First-principles data

Crystal  Space group  Case  Functional  Remark  Result  experimental value
tetragonal NbS2  I4_1/amd  (001) slab, d_slab = 9.5 Å  GGA-PBEsol  -  γ_surf 0.6 J m⁻²  -
Au3In  Pmmn  Ga substituting for In, 25% Ga  LDA  doubtful  electronic DOS in a window of about ±0.4 eV centered on the Fermi energy 0.318 states/eV per atom  -
cubic Ga4As3N  P-43m  -  GGA-PBEsol  doubtful  electronic DOS in a window of about ±0.4 eV centered on the Fermi energy 0.103 states/eV per atom  -
trigonal SrCaCu2Sb2  P-3m1  (11-20) slab, d_slab = 4.5 Å  GGA-PBEsol  -  electron affinity (EA) 2.9 eV  -
orthorhombic Ge2NBr  Pmn2_1  -  rev-vdW-DF2  -  electron effective mass 0.30 m0  -
cubic AlSb  F-43m  (110) slab, d_slab = 13.1 Å  HSE06@PBE  -  electron affinity (EA) 4.0 eV  electron affinity 3.65 eV (single crystal, (110) face, photoelectric threshold minus gap)
monoclinic AgP2  P2_1/c  -  AM05  doubtful: it includes the strain energy of another functional's geometry  heat of formation 0.0 eV/atom  formation enthalpy -10.7 kcal/mol (298 K)
W5Mo  Cmmm  (010) surface, 4.5 Å film  GGA-PBE  -  work function 4.6 eV  -
YNbO4  P2/c  (001) surface, 10.5 Å film  WC  -  electron affinity (EA) 3.7 eV  -
orthorhombic SnSi2Ge3  Imm2  (010) slab, slab thickness 18.2 Å, H-passivated  GGA-PBEsol  -  valence band maximum below the vacuum level 4.1 eV  -
YSc2InN4  Pmm2  neutral Sc-on-Y antisite, under +2% of biaxial strain in the (001) plane (on the ordered crystal's own axes), 32-atom cell, from the pure elements  PET-OMat-S (machine-learned potential)  -  formation energy E_f -0.3 eV  -
CaPd2P2  I4/mmm  -  r²SCAN  -  electronic DOS in a window of about ±0.4 eV centered on the Fermi energy 0.360 states/eV per atom  -
rhombohedral ordered AlSe0.5S0.5  R3m  freestanding sheet, thickness of 2 layers  LDA  -  cleavage energy 0.1 J m⁻²  -
rock-salt BaTe  Fm-3m  (110) surface, 4.9 Å film  HSE  -  valence band maximum below the vacuum level 4.9 eV  BaTe (cubic, Fm-3m): ionisation energy 4.8 eV (298 K, photoelectric threshold)
monoclinic Ga2Al2N3As  Cm  (010) slab, d_slab = 8.4 Å  GGA-PBEsol  -  valence band maximum below the vacuum level 4.9 eV  -
orthorhombic WSnS2Te2  Imm2  (110) slab, d_slab = 16.1 Å  revPBE  -  electronic DOS in a window of about ±0.2 eV centered on the Fermi energy 0.263 states/eV per atom  -
AlB2-type TiB2  P6/mmm  V substituting for Ti, 1 in 8  GGA-PBEsol  -  energy of substitution 1.0 eV  -
trigonal ordered Ga0.5Al0.5As  P3m1  -  HSE  -  computed largest spacing between adjacent energy levels near the Fermi level 1.761 eV; computed E_gap (HOMO-LUMO) 1.761 eV  -
monoclinic ordered Cd0.25Zn0.75O  Pm  -  GGA-PBE  -  hole effective mass (harmonic mean over directions) 0.267 m0  -
MoO3-II  P21/m  sheet, 2 layers  vdW-DF-cx  -  valence band maximum below the vacuum level 8.4 eV  MoO3 (Pnma): ionisation energy 9.5 eV
ordered Hf0.5Zr0.5Se2  -  freestanding sheet  HSE06@PBE  -  electron affinity (EA) 4.7 eV  -
orthorhombic ordered Ga0.8Al0.2P  Imm2  (100) slab, d_slab = 7.8 Å  PBE+D4  -  electron affinity (EA) 4.1 eV  -
layered LiNbO2  -  (11-20) slab, d_slab = 7.3 Å  HSE06@PBE  -  valence band maximum below the vacuum level 3.2 eV  -
orthorhombic HgZn2SeTe2  Imm2  -  Stillinger-Weber (force field)  -  lowest q = 0 optical phonon frequency ν_opt (minus sign if imaginary) 54.90 cm⁻¹  -